We ran hybrid DFT (HSE06) on NaLi3Cl4 (Pm-3m) (remark: doubtful: it includes the strain energy of another functional's geometry) and found that its energy of mixing from LiCl and NaCl in the Fm-3m structure is 31.96 meV/atom.